DFT results

ZnInIO6 (P42nm); HSE06+D3; formation enthalpy: -1.0 eV/atom
BaMg$_{2}$Sb$_{2}$ (P$\bar{3}$m1, No. 164); r2SCAN+rVV10; crystallographic density D$_{x}$: 4.44 g/cm^3; energy above the convex hull of competing phases: -112 meV per atom; cohesive energy E$_{c}$: 3.25 eV/atom [measured: density 4.47 g/cm³ (Al2CaSi2 type, X-ray density)]